Calculated properties

[rev-vdW-DF2] WO2(ads) on Si-terminated t-WSi2(112) with preadsorbed Si (16.9 nm⁻²), 1.24 nm² of surface per periodic cell (remark: the surface itself rearranges; an adsorbed state may be short-lived; the layer has a lower arrangement that the search missed): minimum adsorbate–surface W–Si distance = 2.45 Å, shortest adsorbate-surface W-W bond length = 3.38 Å, minimum adsorbate–surface O–Si distance = 1.63 Å, max. W-O bond length (adsorbate) = 2.33 Å